DFT results

[vdW-DF-C09] HfGa2 [I41/amd]: calculated energy band gap = 0.0 eV
[DFT-LDA] PdNi (10-10) surface [R-3m], 5.4 Å thick layer: calculated energy band gap = 0.0 eV